Simulation summary

Fe4Co5Pd (space group #65)
functional: LDA
net magnetization: 1.46 Bohr magnetons per atom

α-cristobalite SiO2 (space group P41212)
functional: PBEsol
crystallographic density D_x: 2.256 g/cm^3
mean NN distance: 1.620 Å
a: 5.026 Å
c-axis lattice parameter: 7.003 Å
shortest Si nearest-neighbor distance: 1.620 Å
measured: density 2.26 g/cm³ (cristobalite, X-ray density, phase in fly ash sintered at 1200 C, X-ray diffraction), a = 4.96, c = 6.94 Å (α-cristobalite)

pyrochlore Y2Mn2O7, +0.75% isotropic strain within the (001) plane
functional: PBEsol
calculated E_gap: 1.11 eV

GaAl2P3 (space group #156), -1% isotropic strain within the (11-20) plane
functional: LDA
conduction-band effective mass: 0.34 m_0

CaAl2HfO6 (space group #44), at 12 gigapascals
functional: GLLB-SC
calculated minimum vertical band gap: 7.093 eV

RbSbP2 (space group #227), in the CsSbP2 lattice
functional: LDA
mean density of states in a window of roughly ±0.2 eV centred on E_F: 0.883 states/eV per atom

3R-MoS2, +1% uniaxial deformation along [0001]
functional: PBE+D3(BJ)
average lateral strain: -0.050 %

BSbO4 (space group #141)
functional: SevenNet-0 (machine-learned potential)
volume: 9.4 Å3/atom

GeSb2S4 (space group #160)
functional: r2SCAN+rVV10
a: 3.836 Å
c-axis lattice parameter: 38.42 Å
crystallographic density D_x: 4.522 g/cm^3
mean NN distance: 2.640 Å
shortest Ge nearest-neighbor distance: 2.502 Å

CsAgF3 (space group #140), +2.4% isotropic strain within the (001) plane
functional: CHGNet 0.3.0 (machine-learned potential)
E_strain: 0.658 meV per atom
direction-averaged in-plane stress σ_ip (positive for tension): 0.413 GPa

YHg (space group #221)
functional: r2SCAN
mean density of states in a window of roughly ±0.2 eV centred on E_F: 0.737 states/eV per atom
mean Fermi speed: 4.977 10⁵ m/s
modulus of rigidity (Hill average): 31.56 GPa
E_VRH: 82.85 GPa
elastic constant C11: 101.8 GPa
elastic constant C12: 59.56 GPa

InBN2 (space group #187)
functional: rev-vdW-DF2
crystallographic density D_x: 4.186 g/cm^3
mean NN distance: 1.872 Å
a: 3.243 Å
c-axis lattice parameter: 6.693 Å
average of the 3 shortest interatomic distances from the In site: 1.872 Å